Simulation summary

Task: estimate the MACE-MPA-0 (machine-learned potential) result for trigonal Ba3TaTi2O9 (space group P-3m1).
Answer: lowest ω_opt(Γ) (< 0 if imaginary) 94.72 1/cm

Q: What does PET-MAD-S 1.6+D3(BJ) (machine-learned potential) give for RbCuF6 (space group R-3)?
A: The lowest ω_opt(Γ) (< 0 if imaginary) is 47.70 1/cm.